DFT results

Task: estimate the HISS result for a V_O filled by two H in amorphous In-Ga-Zn-O, In:Ga:Zn = 3:1:1 (mean over sites, Fermi level at the conduction band minimum, against ½O2 and ½H2) (remark: a learned potential made the glass; not checked against measurements).
Answer: formation energy of the defect in the +2 charge state 2.96 eV and formation energy of the defect in the 0 charge state 3.91 eV

Task: estimate the optB88-vdW//rev-vdW-DF2 result for TiH(N(CH3)2)2Cl adsorbed on Al-terminated Al3Ti(110) (remark: the same calculation in rev-vdW-DF2 missed its lab check).
Answer: ΔE_form, energy zero set by solid Ti and CH4, NH3, HCl and H2 gases -1.28 eV

Task: estimate the optB88-vdW//rev-vdW-DF2 result for adsorbed CHCHC(O)CHCCHC on Ni(111) (remark: the same calculation in rev-vdW-DF2 missed its lab check).
Answer: formation energy taking CH4(g), H2O(g) and H2(g) as reference states 8.51 eV

Q: What does RPBE//rev-vdW-DF2 give for RuO(cymene) adsorbed on Ru(10-15) (cymene: p-cymene) (remark: the same calculation in rev-vdW-DF2 missed its lab check; a bond is so stretched that an adsorbate may be little more than its pieces)?
A: The formation energy (reference phases: Ru(s), CH4(g), H2O(g), H2(g)) is 9.74 eV.

Task: estimate the r²SCAN result for interstitial H in the HfO2/Si(001) interface region (7.9 Å into the Si from interface 2, the lower (001) face of Si against HfO2, bonded to 2 Si at charge +1, bonded to 1 Si at charge -1, Fermi level at the VBM of Si, against H2 molecules) (remark: one site in one model; not checked against measurements).
Answer: formation energy, charge state 0 1.62 eV and formation energy, charge state -1 2.19 eV

Task: estimate the optB88-vdW//rev-vdW-DF2 result for SiH3 adsorbed on Mo(111) (remark: the same calculation in rev-vdW-DF2 missed its lab check).
Answer: formation energy relative to SiH4(g) and H2(g) -2.37 eV

Task: estimate the HISS result for a peroxide center from intrinsic hole trapping (q = +2) in amorphous indium-gallium-zinc oxide with a metal atom ratio of 5:1:6 (on atoms within a few Å of an O site at the top of the valence band, originally bonded to Ga at 1.90 Å, Zn at 1.95 Å, Zn at 2.07 Å, In at 2.33 Å, Fermi level at the conduction band minimum, against the perfect film) (remark: a learned potential made the glass; not checked against measurements, and a related check on crystals missed; one site in one model).
Answer: formation energy of the defect in the +2 charge state 3.46 eV

Task: estimate the rev-vdW-DF2 result for adsorbed BF2 on Rh(211) (remark: this method missed its lab check).
Answer: formation energy taking HF(g), BH3(g) and H2(g) as reference states -3.71 eV

Q: What does RPBE//rev-vdW-DF2 give for Al(CH3)Cp adsorbed on Al/Ir-terminated IrAl(110) (remark: the same calculation in rev-vdW-DF2 missed its lab check)?
A: The E_form (ref. Al(s), CH4(g), H2(g)) is 5.41 eV.

Q: What does HSE06 give for N_O in a-InGaZnO4 (cooling rate 270 K/ps) (at an O site originally bonded to Ga at 1.87 Å, Zn at 2.03 Å, Zn at 2.05 Å, In at 2.26 Å, Fermi level at the conduction band minimum, against ½N2 and ½O2) (remark: a learned potential made the glass; not checked against measurements, and a related check on crystals missed; one site in one model)?
A: The formation energy of the defect in the +1 charge state is 5.52 eV and the formation energy of the defect in the -1 charge state is 3.31 eV.

Q: What does RPBE//rev-vdW-DF2 give for atomic Cu adsorbed on Al-terminated θ-CuAl2(001) precovered with 10.9 Al per nm² (1.46 nm² cell) (remark: the same calculation in rev-vdW-DF2 missed its lab check on clean surfaces)?
A: The formation energy against Cu(s) is -0.51 eV.

Q: What does rev-vdW-DF2 give for Ni(Me-amd) adsorbed on Ni-terminated δ-Ni2Si(100) (axes b < a < c) (Me-amd: N,N'-dimethylacetamidinate) (remark: this method missed its lab check)?
A: The formation energy (reference phases: Ni(s), CH4(g), NH3(g), H2(g)) is 2.85 eV.

Q: What does r²SCAN give for F_O in amorphous In-Ga-Zn-O (In:Ga:Zn = 3:1:2) (at an O site originally bonded to Ga at 1.80 Å, In at 2.07 Å, In at 2.24 Å, Fermi level at the conduction band minimum, against ½F2 and ½O2) (remark: a learned potential made the glass; not checked against measurements; one site in one model)?
A: The formation energy of the defect in the +1 charge state is -1.38 eV.

Task: estimate the HISS result for Cl_O in amorphous In-Ga-Zn-O (In:Ga:Zn = 2:3:1) (at an O site originally bonded to Ga at 1.94 Å, Ga at 2.06 Å, In at 2.23 Å, In at 2.37 Å, Fermi level at the conduction band minimum, against ½Cl2 and ½O2) (remark: a learned potential made the glass; not checked against measurements; one site in one model; includes a lasting rearrangement of the glass).
Answer: formation energy of the defect in the -1 charge state 2.13 eV

Q: What does r2SCAN+rVV10//rev-vdW-DF2 give for Pt(CH3)2Cp adsorbed on Si-terminated PtSi(011) (axes b < a < c) (remark: the same calculation in rev-vdW-DF2 missed its lab check)?
A: The E_form (ref. Pt(s), CH4(g), H2(g)) is 6.56 eV.

Q: What does HSE06 (relaxed in HSE06) give for interstitial F in amorphous In-Ga-Zn-O with an In:Ga:Zn atomic ratio of 4:2:3 (at a site where it rests at charge -1 as a fluoride ion, with F bonded to In at 2.25 Å, In at 2.31 Å, In at 2.47 Å, Fermi level at the conduction band minimum, against ½F2) (remark: a learned potential made the glass; not checked against measurements; one site in one model)?
A: The formation energy of the defect in the -1 charge state is -3.17 eV.

Task: estimate the DD-PBE0 result for interstitial O in amorphous In-Ga-Zn-O with an In:Ga:Zn atomic ratio of 2:1:3 (at a site where it rests at charge 0 as a peroxide ion, with O bonded to Zn at 1.95 Å, Zn at 1.97 Å, Zn at 2.43 Å, and O bonded to Zn at 1.95 Å, In at 2.22 Å, Fermi level at the conduction band minimum, against ½O2) (remark: a learned potential made the glass; not checked against measurements, and a related check on crystals missed; one site in one model).
Answer: formation energy of the defect in the 0 charge state 0.87 eV and formation energy of the defect in the -2 charge state -1.26 eV

Task: estimate the r2SCAN+rVV10//rev-vdW-DF2 result for CH3NC(CH2)NCH3/CoSi2(111) (Si-terminated, Si precoverage 16.1 nm⁻²) (1.12 nm² cell) (remark: the same calculation in rev-vdW-DF2 missed its lab check on clean surfaces).
Answer: formation energy taking CH4(g), NH3(g) and H2(g) as reference states 4.38 eV and adsorption energy difference from the bare surface (positive if weaker) 0.38 eV

Q: What does r²SCAN give for Cl_i defect in amorphous In-Zn oxide, cation ratio In:Zn = 1:1 (at a site where it rests at charge -1 as a chloride ion, with Cl bonded to In at 2.51 Å, Zn at 2.57 Å, Zn at 2.69 Å, Zn at 2.75 Å, Fermi level at the conduction band minimum, against ½Cl2) (remark: a learned potential made the glass; not checked against measurements; one site in one model)?
A: The formation energy of the defect in the -1 charge state is -0.09 eV.

Task: estimate the optB88-vdW//rev-vdW-DF2 result for MeCp adsorbed on Si-terminated ZrSi2(021) (axes c < a < b) (remark: the same calculation in rev-vdW-DF2 missed its lab check).
Answer: formation energy relative to CH4(g) and H2(g) 5.34 eV

Q: What does r²SCAN give for interstitial F in amorphous In-Ga-Zn-O with an In:Ga:Zn atomic ratio of 3:2:1 (at a site where it rests at charge -1 as a fluoride ion, with F bonded to In at 2.18 Å, In at 2.38 Å, Fermi level at the conduction band minimum, against ½F2) (remark: a learned potential made the glass; not checked against measurements; one site in one model)?
A: The formation energy of the defect in the -1 charge state is -2.92 eV.

Q: What does HSE06 give for interstitial H near SiO2 on Si-strained Si0.75Ge0.25(110) (0.6 Å into the Si0.75Ge0.25 from interface 2, bonded to 1 O at charge +1, bonded to 1 Si at charge -1, Fermi level at the VBM of Si0.75Ge0.25, against H2 molecules) (remark: one site in one model; its depth differs with its charge; not checked against measurements)?
A: The formation energy, charge state +1 is 0.61 eV.

Task: estimate the rev-vdW-DF2 result for Ta((CH3)3CNH2)(NH2) adsorbed on N-terminated ε-TaN(10-11) (remark: this method missed its lab check).
Answer: formation energy (reference phases: Ta(s), CH4(g), NH3(g), H2(g)) 0.33 eV

Q: What does HSE06 give for near-interfacial oxygen vacancy in the Al2O3/GaN(0001) system (2.7 Å into the amorphous Al2O3 from interface 1, the Ga face, (0001), of GaN against Al2O3, at a site bonded to 3 Al, Fermi level at the VBM of GaN, against O2 molecules) (remark: one site in one model; a nearby site is lower; a lower state of another sort isn't counted; not checked against measurements)?
A: The formation energy, charge state 0 is 6.31 eV.